harmonic transition-state theory on r2SCAN+rVV10//rev-vdW-DF2 run on surface reaction H2O(ads) → OH(ads) + H(ads) on Cp-covered Ru(10-15) (1.8 Cp nm⁻²), A = 1.69 nm² (remark: the same calculation in rev-vdW-DF2 missed its lab check on clean surfaces' barriers) finished: log10 of the forward rate constant in s⁻¹ (200 °C) = 7.1, log10 of the forward rate constant in s⁻¹ (300 °C) = 8.0, log10 of the forward rate constant in s⁻¹ (400 °C) = 8.7, log10 of the backward rate constant in s⁻¹ (300 °C, per site at unit coverages) = -2.8
harmonic transition-state theory on optB88-vdW//rev-vdW-DF2 run on reaction Hf(HCl)(NH2)CpCl* → Hf(NH2)CpCl* + HCl* on Hf/N-terminated HfN(100) (remark: the same calculation in rev-vdW-DF2 missed its lab check on barriers; a reactant or product has no intact minimum) finished: log10 of the forward rate constant in s⁻¹ (200 °C) = 11.2, log10 of the forward rate constant in s⁻¹ (300 °C) = 11.4, log10 of the forward rate constant in s⁻¹ (400 °C) = 11.5
harmonic transition-state theory on RPBE//rev-vdW-DF2 run on elementary step Mo(cyclo[CCHCHCHCH])(CH2CHCH2)(CO)2(ads) → Mo(CH2CHCH2)(CO)2(ads) + cyclo[CCHCHCHCH](ads) on the Mo(110) surface (remark: an adsorbate's ring lies on the surface, and has nearly left its metal) finished: log10 of the forward rate constant in s⁻¹ (200 °C) = 8.8, log10 of the forward rate constant in s⁻¹ (300 °C) = 9.5, log10 of the forward rate constant in s⁻¹ (400 °C) = 10.0
harmonic transition-state theory on r2SCAN+rVV10//rev-vdW-DF2 run on decomposition of surface-bound SiHOC(CH3)(CHC(CH3)(O)) to adsorbed acetylacetonate and adsorbed SiH on platinum (111), acac: acetylacetonate (remark: the same calculation in rev-vdW-DF2 missed its lab check on barriers) finished: log10 of the forward rate constant in s⁻¹ (200 °C) = 2.8, log10 of the forward rate constant in s⁻¹ (300 °C) = 4.7, log10 of the forward rate constant in s⁻¹ (400 °C) = 6.1, log10 of the backward rate constant in s⁻¹ (300 °C, per site at unit coverages) = 10.0